{"compound": "FeB-type manganese monoboride", "space_group": "Pnma", "system": "(001) surface plane, t_film = 8.1 Å", "method": "rev-vdW-DF2", "remark": "doubtful: it includes the strain energy of another functional's geometry", "surface energy per unit area [J/m^2]": 3.6}